Simulation summary

Within GGA-PBEsol, BiInO2 [P63/mmc, hexagonal] ((11-20) in-plane biaxial strain of -2.4%) is found to have a volume per atom of 16.3 A^3/atom.

Pd4SiGe [Imma, orthorhombic] was studied in r²SCAN, where its density of states within about 0.4 eV of the Fermi energy equals 0.184 states/eV per atom, its maximum zone-centre vibrational frequency of the computational cell equals 402.4 cm^-1 and its mixing energy relative to Pd2Si and Pd2Ge in the P4/nmm structure equals 4.593 meV atom⁻¹.

V3TaSi2C2 [P3m1, trigonal] was studied in MACE-MPA-0 (machine-learned potential), where its bulk elastic modulus equals 204 GPa.

Ag2In [R3m] was studied in r²SCAN, where its electrical resistivity at 300 K equals 7.6 uOhm cm.